Simulation summary

## NaLiZn3O4 (Cm, No. 8)
DFT-r2SCAN results
CBM effective mass: 0.31 m0